Computed values

| formula | symmetry | method | density of states within about 0.2 eV of the Fermi level [states/eV per atom] |
|---|---|---|---|
| Ag2GaTlO4 | P-3m1 | r2SCAN+rVV10 | 0.184 |